Computed values

The (110) surface of Zr5Te4 (#87) was studied in r²SCAN+rVV10, where its surface energy per unit area equals 0.7 J m⁻².